DFT results

With r²SCAN, we obtain for the 99Ru Mössbauer spectrum of RuIr<sub>3</sub> (I4/mmm) a δ(Ru) relative to metallic Ru of -0.20 mm/s and a ruthenium nuclear quadrupole coupling e²Qq of 0.00 mm/s. Calculations on CaBi<sub>2</sub>ScO<sub>6</sub> (R3) with r²SCAN yield a Sc–O nearest-neighbor distance of 2.07 angstrom, a Bi–O nearest-neighbor distance of 2.27 angstrom and a Ca–O nearest-neighbor distance of 2.30 angstrom. With r²SCAN+rVV10, we obtain for ordered Sb<sub>2</sub>Se<sub>2.625</sub>S<sub>0.375</sub> (P-1) an effective mass of electrons in the [110] direction of 0.17 mₑ, an electron effective mass along a direction 3° from [1−10] of 1.1 mₑ and a m<sub>e</sub>* at 3° from the ab-plane normal of 4.6 mₑ. With r²SCAN, we obtain for Cs<sub>5</sub>RbF<sub>6</sub> (C2/m) an electron DOS effective mass of 0.43 mₑ, a N<sub>c</sub> at 300 K of 7.1e+18 cm^-3, a ΔE to next CB of 1.02 eV, a hole effective mass of 2.7 mₑ, a hole DOS effective mass of 8.4 mₑ and a N<sub>v</sub> at 300 K of 6.2e+20 cm^-3.